First-principles data

Crystal, System, Method, Remark, Electronic reaction energy [eV], Reaction free energy with each gas at 1 bar (200 °C) [eV], Reaction free energy with each gas at 1 bar (300 °C) [eV], Reaction free energy with each gas at 1 bar (400 °C) [eV]
reaction Ru(PhEt)(chd)(g) + 5/2 (CH3)3CNH2(g) → Ru(s) + 43/4 C2H4(g) + 5/2 HCN(g), "PhEt: ethylbenzene, chd: 1,3-cyclohexadiene", optB88-vdW//rev-vdW-DF2, "this method missed its lab check, putting depositions too far uphill", 11.33, 2.44, 0.81, -0.81